First-principles data

Crystal; Case; Theory; Remark; ΔEB(Ga 1s, initial state) with respect to the pristine-film Ga average [eV]; Initial-state contribution to the Ga 1s binding energy shift, referenced to the same atom with no defect present [eV]
a-InGaZnO4 cooled at a rate of 3 × 10¹² K/s; "Ga atom (bonded to 4 O; 3.13 Å from the defect) at an O vacancy holding one H (charge -1; as H on metal; the missing O was bonded to 2 In and 1 Zn; nearest metals Zn at 1.4 Å, Ga at 1.5 Å, In at 2.4 Å, Zn at 2.9 Å and Zn at 3.5 Å)"; r2SCAN meta-GGA; "not checked against measurements; a learned potential made the glass; metals trap two of the electrons, and in HSE06 such forms are almost never as stable as charge +1; without the cell's charged background, about 0.2 eV higher per unit of positive charge; with the core hole its sign may differ"; -0.52; 0.04